- SiGe in I213, in the unit cell of SiSn: HSE06 theoretical band gap 0.0 eV; vs observed: Si0.5Ge0.5 (alloy, amorphous): optical gap = 1.43 eV (film, hydrogenated a-Si,Ge:H, about 50 at.% Ge, magnetron sputtered, Tauc plot)
- InAl3P4 in Pmm2, in the unit cell of InAl3As4: LDA theoretical band gap 1.4 eV
- Be2ZnCdSe4 in I-4: WC theoretical band gap 2.0 eV
- Cu2GaBS4 in I-4, uniaxial strain ε = +1.5% along [100]: TASK theoretical band gap 2.5 eV
- HfZrCN in Pmn21: LDA theoretical band gap 0.0 eV
- low-pressure magnesium boronitride, biaxially strained by +1.6% in the (10-10) plane: TASK theoretical band gap 3.0 eV
- ScAl2CNO in R-3m: HSE06 theoretical band gap 1.1 eV
- SnGe2SiS8 in P-4, in the unit cell of SnGe2SiSe8: PBEsol theoretical band gap 2.2 eV
- C15 NbCo2, uniaxial strain ε = +2% along [111]: PBEsol theoretical band gap 0.0 eV; vs observed: unstrained NbCo2 (MgCu2 type, Fd-3m): band gap = 0 eV (a metal, no gap)
- B2 CoAl in Pm-3m, +3% shear strain between [001] and [110]: HSEsol theoretical band gap 0.0 eV; vs observed: unstrained CoAl (Pm-3m): band gap = 0 eV (metallic, no gap)
- Ba4Te3O in Pm-3m: PBEsol theoretical band gap 0.9 eV
- Ca4PbO5 in I4, in the unit cell of Sr4PbO5: RS-DDH theoretical band gap 4.5 eV
- Ga5As4Sb in I-4: PBEsol theoretical band gap 0.3 eV
- CsTlCu2Br3Cl in P1, +1.2% biaxial strain in the (001) plane: TASK theoretical band gap 3.4 eV
- Pb5S3Se2 in R-3m: r2SCAN+rVV10 theoretical band gap 0.6 eV
- Cs2MgC2O6 in R-3m: DD-RSH-CAM theoretical band gap 8.3 eV